Calculated properties

| compound | symmetry | method | remark | highest Γ-point phonon frequency [1/cm] |
|---|---|---|---|---|
| RbSc2NbO6 | R-3 | PBE0 | without LO-TO splitting | 707 |
| TiMnBa2O6 | Fm-3m | r2SCAN+U | without LO-TO splitting | 706 |
| ordered ZnSe0.875S0.125 | F-43m | r2SCANh | without LO-TO splitting | 281 |
| kyanite (Al2SiO5) | - | PBE0 | without LO-TO splitting | 1028 |
| SiB8O8F12 | P1 | DFT (r2SCAN) | without LO-TO splitting | 1350 |
| Ti2Ba2NF9 | P-1 | r2SCANh | without LO-TO splitting | 1012 |
| Cu2B2SeS3 | C2 | DFT (r2SCAN) | without LO-TO splitting | 643 |
| TiV2O6 | P21 | r2SCAN+U | without LO-TO splitting | 818 |